amorphous InGaZnO4 with a low mass density of 4.75 g cm⁻³, O atom (bonded to 4 In at 2.08 to 2.56 Å), pristine, quenched model 1
functional: LAK on r2SCAN geometries
remark: such values missed their lab check; a learned potential made the glass
nuclear quadrupole coupling constant C_Q of ¹⁷O: 1.77 MHz

H interstitial near the Al2O3–Si(001) interface, 6.4 Å into the amorphous Al2O3 from interface 2, the lower (001) face of Si against Al2O3, bonded to 1 O at charge +1, bonded to 2 Al at charge -1
functional: TASK
remark: one site in one model; the same calculation in HSE06 missed its lab check
+1/-1 CTL with respect to the VBM of Si: 0.59 eV

anatase polymorph of TiO2 with substitution of 1 Ti by La and 1 O by Cl in every 8 formula units, minimum-energy configuration among those tried, stress σ = 0, SG Cm, ideal anatase axes a ≤ b
functional: PBEsol on r2SCAN+rVV10 geometries
remark: this method missed its lab check; the anatase cell is partly reconstructed; its symmetry isn't settled
electronic dielectric constant along a: 6.04
high-frequency dielectric constant along b: 5.42
clamped-ion dielectric constant in the c direction: 5.52

2H-aluminum nitride, point defect P_i, q = -1, defect density 1×10²⁰ cm⁻³, without phonon-carrier scattering, orientational average
functional: HSE06 (partly with r2SCAN force constants) + T-matrix and Boltzmann transport
remark: the same calculation in r2SCAN missed its lab check on dopants that give free carriers; the defect's scattering is probably a little low
suppression of the phonon thermal conductivity at 300 K: 73 %
300 K thermal resistivity rise due to defects: 8.1 m K/kW

an O vacancy in amorphous In-Ga-Zn oxide (In:Ga:Zn = 1:2:1), 171-atom sample no. 6
functional: HISS + transition-state theory with r2SCAN prefactors
remark: a learned potential made the glass; not checked against measurements
Arrhenius activation energy of the defect diffusivity (q = +2, 100–400 °C): 1.57 eV
common logarithm of the pre-exponential diffusion constant D₀ in cm² s⁻¹, charge state +2, 100 to 400 °C: -0.8

hydroxylated (-111) surface of monoclinic HfO2 with 2.3 terminal and 2.3 bridging OH groups per nm², surface Hf atom (bonded to 6 O, and to Br of the adsorbate; 1.8 Å below the adsorbate-free surface's top heavy atom; one of 3 alike) beside reacted HfBr4 (split into Br3Hf (on Hf and O) and Br (on Hf)), at a coverage of 0.76/nm²
functional: PBEsol ΔSCF on r2SCAN+rVV10 geometries
remark: its lab check passed, but had no case like this; its calibration, in a metal, may not carry over; other products may be lower; less sure for a transition metal in a compound
Hf 4f7/2 core-level binding energy (CLBE, from the surface's pre-adsorption vacuum level, aligned to one measured peak): 21.09 eV

insertion reaction MoF5 + SiH2 → Mo(SiH2F)F4 in the gas phase
functional: r2SCAN-D4//ωB97X-D3(BJ)
remark: the same calculation in ωB97M-V missed its lab check on transition metals' reaction enthalpies
ΔH of reaction at 298 K: -290.1 kJ mol⁻¹

the reaction SiN(CH3)2* + H* → HN(CH3)2* + Si* on Si-terminated PtSi(011) (axes b < a < c)
functional: harmonic transition-state theory on rev-vdW-DF2
remark: this method missed its lab check on barriers; the saddle is only one stage's, and another may be higher; DFT didn't follow the whole path
log₁₀(k1/s⁻¹), forward step, per site with θ = 1 for each adsorbed reactant, T = 200 °C: -3.4
log₁₀(k1/s⁻¹), forward step, per site with θ = 1 for each adsorbed reactant, T = 300 °C: -0.2
log₁₀(k1/s⁻¹), forward step, per site with θ = 1 for each adsorbed reactant, T = 400 °C: 2.0
log10 of the site-normalized backward rate constant in s⁻¹ at unit coverages, 300 °C: 3.1

rock salt magnesium oxide, point defect Zn_Mg
functional: DFT (r2SCAN)
nearest-neighbor Zn-O distance (charge state +1): 2.02 angstrom
displacement of Zn from the lattice site in charge state +1: 0.00 angstrom

van der Waals heterostructure of monolayer ZrS2 on polar monolayer Ga2Se3 (α-In2Se3 structure), 1×1/1×1 stacking, polar layer strained to match, polarization pointing toward ZrS2 on its tetrahedral side
functional: rev-vdW-DF2 with spin-orbit coupling
remark: not checked against measurements; rough, as the gap is nearly or fully closed
Ev(ZrS2) − Ev(polar layer): -1.088 eV
EV − E_vac for ZrS2 (E_vac taken beneath the polar layer): -6.901 eV
E_CBM(ZrS2) − E_CBM(polar layer): -0.951 eV
vacuum-aligned CBM of ZrS2 (vacuum reference below the polar layer): -5.866 eV

the gas-phase ion-pair formation e⁻ + Ni(MeCp)(OH) → Ni(MeCp)⁺ + OH⁻ + e⁻
functional: ωB97M-V//ωB97X-D3(BJ)
remark: not checked against measurements; a ground state's spin is unsure
0 K thermochemical limit for the reaction: 9.03 eV

B- and P-doped silica glass with B:P:Si = 3:2:14 (simulated as Si28B6P4O75), reaction P=O + H2O → P(OH)-OH of one molecule with one P=O bond, for one 1.45 Å bond taken as typical, with the attacked P fourfold coordinated by O at 1.45, 1.56, 1.57 and 1.61 Å and the doubly bonded O 1-fold coordinated by P
functional: rev-vdW-DF2 on r2SCAN+rVV10 geometries
remark: barely checked against measurements; the glass is a bond-switching model; probably about 0.2 eV too low, to judge by coupled cluster on molecules
ETS (vs. free gas + empty glass): 0.79 eV
E_act with respect to the molecule's most favorable state next to the bond: 1.36 eV